Within r²SCAN, YMgInS₄ (No. 74) is found to have an rms displacement u_rms of Y along [100] at T = 298 K of 0.105 angstrom, an Y rms displacement from equilibrium along b, ⟨u_b²⟩^(1/2), at 298 K of 0.094 angstrom, a 298 K rms displacement ⟨u_c²⟩^(1/2) of yttrium atoms of 0.104 angstrom, an rms displacement u_rms of Mg along [100] at T = 298 K of 0.111 angstrom, a Mg rms displacement from equilibrium along b, ⟨u_b²⟩^(1/2), at 298 K of 0.123 angstrom and a 298 K rms displacement ⟨u_c²⟩^(1/2) of magnesium atoms of 0.116 angstrom.

Ba₂TmInSe₅ (No. 36) was studied in r2SCAN+rVV10, where its rms displacement u_rms of In along [100] at T = 298 K equals 0.103 angstrom, its In rms displacement from equilibrium along b, ⟨u_b²⟩^(1/2), at 298 K equals 0.126 angstrom, its 298 K rms displacement ⟨u_c²⟩^(1/2) of indium atoms equals 0.114 angstrom, its rms displacement u_rms of Se along [100] at T = 298 K equals 0.100 angstrom, its Se rms displacement from equilibrium along b, ⟨u_b²⟩^(1/2), at 298 K equals 0.107 angstrom and its 298 K rms displacement ⟨u_c²⟩^(1/2) of selenium atoms equals 0.107 angstrom.

Within r²SCAN, ordered Mg₀.₂₅Cd₀.₂₅Zn₀.₅O (No. 121) is found to have a 298 K rms displacement ⟨u_c²⟩^(1/2) of oxygen atoms of 0.097 angstrom and a square root of the mean-square displacement (MSD) of O along an axis normal to c at 298 K of 0.089 angstrom.

La₂ScTiO₆ (No. 14) was studied in r2SCAN+U, where its rms displacement u_rms of La along [100] at T = 298 K equals 0.075 angstrom, its La rms displacement from equilibrium along b, ⟨u_b²⟩^(1/2), at 298 K equals 0.080 angstrom, its 298 K rms displacement ⟨u_c²⟩^(1/2) of lanthanum atoms equals 0.077 angstrom, its rms displacement u_rms of Sc along [100] at T = 298 K equals 0.062 angstrom, its Sc rms displacement from equilibrium along b, ⟨u_b²⟩^(1/2), at 298 K equals 0.067 angstrom and its 298 K rms displacement ⟨u_c²⟩^(1/2) of scandium atoms equals 0.064 angstrom.

Within r2SCAN+U, TiGeMoO₆ (No. 163) is found to have a 298 K rms displacement ⟨u_c²⟩^(1/2) of oxygen atoms of 0.070 angstrom and a square root of the mean-square displacement (MSD) of O along an axis normal to c at 298 K of 0.071 angstrom.

manganoblödite (Na₂Mn(SO₄)₂·4H₂O) was studied in r2SCAN+U, where its rms displacement u_rms of O along [100] at T = 298 K equals 0.129 angstrom, its O rms displacement from equilibrium along b, ⟨u_b²⟩^(1/2), at 298 K equals 0.136 angstrom and its 298 K rms displacement ⟨u_c²⟩^(1/2) of oxygen atoms equals 0.133 angstrom.

CaPdSeO6 (P312) was studied in r²SCAN, where its 298 K rms displacement ⟨u_c²⟩^(1/2) of oxygen atoms equals 0.088 angstrom and its square root of the mean-square displacement (MSD) of O along an axis normal to c at 298 K equals 0.077 angstrom.

Fe₂GeO₄ (No. 88) was studied in r2SCAN+U, where its 298 K rms displacement ⟨u_c²⟩^(1/2) of iron atoms equals 0.073 angstrom, its square root of the mean-square displacement (MSD) of Fe along an axis normal to c at 298 K equals 0.071 angstrom, its 298 K rms displacement ⟨u_c²⟩^(1/2) of germanium atoms equals 0.061 angstrom, its square root of the mean-square displacement (MSD) of Ge along an axis normal to c at 298 K equals 0.060 angstrom, its 298 K rms displacement ⟨u_c²⟩^(1/2) of oxygen atoms equals 0.078 angstrom and its square root of the mean-square displacement (MSD) of O along an axis normal to c at 298 K equals 0.076 angstrom.

CrRhAs (No. 189) was studied in r²SCAN, where its 298 K rms displacement ⟨u_c²⟩^(1/2) of chromium atoms equals 0.077 angstrom, its square root of the mean-square displacement (MSD) of Cr along an axis normal to c at 298 K equals 0.090 angstrom, its 298 K rms displacement ⟨u_c²⟩^(1/2) of rhodium atoms equals 0.086 angstrom, its square root of the mean-square displacement (MSD) of Rh along an axis normal to c at 298 K equals 0.068 angstrom, its 298 K rms displacement ⟨u_c²⟩^(1/2) of arsenic atoms equals 0.077 angstrom and its square root of the mean-square displacement (MSD) of As along an axis normal to c at 298 K equals 0.069 angstrom.

Within r²SCAN, La₂YSbO₇ (No. 74) is found to have an rms displacement u_rms of Sb along [100] at T = 298 K of 0.055 angstrom, a Sb rms displacement from equilibrium along b, ⟨u_b²⟩^(1/2), at 298 K of 0.052 angstrom, a 298 K rms displacement ⟨u_c²⟩^(1/2) of antimony atoms of 0.054 angstrom, an rms displacement u_rms of O along [100] at T = 298 K of 0.090 angstrom, an O rms displacement from equilibrium along b, ⟨u_b²⟩^(1/2), at 298 K of 0.080 angstrom and a 298 K rms displacement ⟨u_c²⟩^(1/2) of oxygen atoms of 0.083 angstrom.

Within r2SCAN+U, LaCrO3 (R-3c) is found to have a 298 K rms displacement ⟨u_c²⟩^(1/2) of lanthanum atoms of 0.073 angstrom, a square root of the mean-square displacement (MSD) of La along an axis normal to c at 298 K of 0.069 angstrom, a 298 K rms displacement ⟨u_c²⟩^(1/2) of chromium atoms of 0.053 angstrom, a square root of the mean-square displacement (MSD) of Cr along an axis normal to c at 298 K of 0.052 angstrom, a 298 K rms displacement ⟨u_c²⟩^(1/2) of oxygen atoms of 0.095 angstrom and a square root of the mean-square displacement (MSD) of O along an axis normal to c at 298 K of 0.082 angstrom.

Within r²SCAN, CaZn₂ (No. 194) is found to have a 298 K rms displacement ⟨u_c²⟩^(1/2) of calcium atoms of 0.103 angstrom, a square root of the mean-square displacement (MSD) of Ca along an axis normal to c at 298 K of 0.099 angstrom, a 298 K rms displacement ⟨u_c²⟩^(1/2) of zinc atoms of 0.102 angstrom and a square root of the mean-square displacement (MSD) of Zn along an axis normal to c at 298 K of 0.112 angstrom.

Within r²SCAN, Ba₂N₂F (No. 15) is found to have an rms displacement u_rms of Ba along [100] at T = 298 K of 0.106 angstrom, a Ba rms displacement from equilibrium along b, ⟨u_b²⟩^(1/2), at 298 K of 0.110 angstrom, a 298 K rms displacement ⟨u_c²⟩^(1/2) of barium atoms of 0.102 angstrom, an rms displacement u_rms of N along [100] at T = 298 K of 0.113 angstrom, a N rms displacement from equilibrium along b, ⟨u_b²⟩^(1/2), at 298 K of 0.107 angstrom and a 298 K rms displacement ⟨u_c²⟩^(1/2) of nitrogen atoms of 0.102 angstrom.

Within r²SCAN, LiAlSiO₄·H₂O (No. 33) is found to have an rms displacement u_rms of H along [100] at T = 298 K of 0.236 angstrom, a H rms displacement from equilibrium along b, ⟨u_b²⟩^(1/2), at 298 K of 0.241 angstrom, a 298 K rms displacement ⟨u_c²⟩^(1/2) of hydrogen atoms of 0.289 angstrom, an rms displacement u_rms of Si along [100] at T = 298 K of 0.075 angstrom, a Si rms displacement from equilibrium along b, ⟨u_b²⟩^(1/2), at 298 K of 0.073 angstrom and a 298 K rms displacement ⟨u_c²⟩^(1/2) of silicon atoms of 0.070 angstrom.

Within r²SCAN, SrLa₂HfO₆ (No. 146) is found to have a 298 K rms displacement ⟨u_c²⟩^(1/2) of oxygen atoms of 0.102 angstrom and a square root of the mean-square displacement (MSD) of O along an axis normal to c at 298 K of 0.090 angstrom.

Within r2SCAN+rVV10, Sr5Bi2Te2S6 (P-3m1) is found to have a 298 K rms displacement ⟨u_c²⟩^(1/2) of strontium atoms of 0.095 angstrom, a square root of the mean-square displacement (MSD) of Sr along an axis normal to c at 298 K of 0.090 angstrom, a 298 K rms displacement ⟨u_c²⟩^(1/2) of bismuth atoms of 0.131 angstrom, a square root of the mean-square displacement (MSD) of Bi along an axis normal to c at 298 K of 0.111 angstrom, a 298 K rms displacement ⟨u_c²⟩^(1/2) of tellurium atoms of 0.114 angstrom and a square root of the mean-square displacement (MSD) of Te along an axis normal to c at 298 K of 0.104 angstrom.

NaFe3(SO4)2(OH)6 (C2) was studied in r2SCAN+U, where its rms displacement u_rms of Na along [100] at T = 298 K equals 0.195 angstrom, its Na rms displacement from equilibrium along b, ⟨u_b²⟩^(1/2), at 298 K equals 0.350 angstrom, its 298 K rms displacement ⟨u_c²⟩^(1/2) of sodium atoms equals 0.249 angstrom, its rms displacement u_rms of Fe along [100] at T = 298 K equals 0.092 angstrom, its Fe rms displacement from equilibrium along b, ⟨u_b²⟩^(1/2), at 298 K equals 0.077 angstrom and its 298 K rms displacement ⟨u_c²⟩^(1/2) of iron atoms equals 0.089 angstrom.

LiNdTi₂O₆ (No. 26) was studied in r²SCAN, where its rms displacement u_rms of Li along [100] at T = 298 K equals 0.125 angstrom, its Li rms displacement from equilibrium along b, ⟨u_b²⟩^(1/2), at 298 K equals 0.130 angstrom, its 298 K rms displacement ⟨u_c²⟩^(1/2) of lithium atoms equals 0.118 angstrom, its rms displacement u_rms of Nd along [100] at T = 298 K equals 0.064 angstrom, its Nd rms displacement from equilibrium along b, ⟨u_b²⟩^(1/2), at 298 K equals 0.065 angstrom and its 298 K rms displacement ⟨u_c²⟩^(1/2) of neodymium atoms equals 0.065 angstrom.

Within r²SCAN, YTiGe (I4/mmm) is found to have a 298 K rms displacement ⟨u_c²⟩^(1/2) of yttrium atoms of 0.074 angstrom, a square root of the mean-square displacement (MSD) of Y along an axis normal to c at 298 K of 0.076 angstrom, a 298 K rms displacement ⟨u_c²⟩^(1/2) of titanium atoms of 0.071 angstrom, a square root of the mean-square displacement (MSD) of Ti along an axis normal to c at 298 K of 0.086 angstrom, a 298 K rms displacement ⟨u_c²⟩^(1/2) of germanium atoms of 0.077 angstrom and a square root of the mean-square displacement (MSD) of Ge along an axis normal to c at 298 K of 0.075 angstrom.

Within r²SCAN, CaMgZnF₆ (No. 163) is found to have a 298 K rms displacement ⟨u_c²⟩^(1/2) of calcium atoms of 0.080 angstrom, a square root of the mean-square displacement (MSD) of Ca along an axis normal to c at 298 K of 0.092 angstrom, a 298 K rms displacement ⟨u_c²⟩^(1/2) of magnesium atoms of 0.099 angstrom, a square root of the mean-square displacement (MSD) of Mg along an axis normal to c at 298 K of 0.083 angstrom, a 298 K rms displacement ⟨u_c²⟩^(1/2) of zinc atoms of 0.104 angstrom and a square root of the mean-square displacement (MSD) of Zn along an axis normal to c at 298 K of 0.083 angstrom.

Rb₃AsO₄ (No. 62) was studied in r²SCAN, where its rms displacement u_rms of Rb along [100] at T = 298 K equals 0.142 angstrom, its Rb rms displacement from equilibrium along b, ⟨u_b²⟩^(1/2), at 298 K equals 0.138 angstrom, its 298 K rms displacement ⟨u_c²⟩^(1/2) of rubidium atoms equals 0.142 angstrom, its rms displacement u_rms of As along [100] at T = 298 K equals 0.104 angstrom, its As rms displacement from equilibrium along b, ⟨u_b²⟩^(1/2), at 298 K equals 0.099 angstrom and its 298 K rms displacement ⟨u_c²⟩^(1/2) of arsenic atoms equals 0.102 angstrom.

Ba₃NbF₁₀ (No. 63) was studied in r²SCAN, where its rms displacement u_rms of Ba along [100] at T = 298 K equals 0.093 angstrom, its Ba rms displacement from equilibrium along b, ⟨u_b²⟩^(1/2), at 298 K equals 0.094 angstrom, its 298 K rms displacement ⟨u_c²⟩^(1/2) of barium atoms equals 0.101 angstrom, its rms displacement u_rms of Nb along [100] at T = 298 K equals 0.077 angstrom, its Nb rms displacement from equilibrium along b, ⟨u_b²⟩^(1/2), at 298 K equals 0.081 angstrom and its 298 K rms displacement ⟨u_c²⟩^(1/2) of niobium atoms equals 0.073 angstrom.

SrGaSbO (No. 186) was studied in r²SCAN, where its 298 K rms displacement ⟨u_c²⟩^(1/2) of oxygen atoms equals 0.097 angstrom and its square root of the mean-square displacement (MSD) of O along an axis normal to c at 298 K equals 0.108 angstrom.

LaMg₂VN₄ (No. 31) was studied in r²SCAN, where its rms displacement u_rms of La along [100] at T = 298 K equals 0.083 angstrom, its La rms displacement from equilibrium along b, ⟨u_b²⟩^(1/2), at 298 K equals 0.096 angstrom, its 298 K rms displacement ⟨u_c²⟩^(1/2) of lanthanum atoms equals 0.086 angstrom, its rms displacement u_rms of Mg along [100] at T = 298 K equals 0.084 angstrom, its Mg rms displacement from equilibrium along b, ⟨u_b²⟩^(1/2), at 298 K equals 0.082 angstrom and its 298 K rms displacement ⟨u_c²⟩^(1/2) of magnesium atoms equals 0.088 angstrom.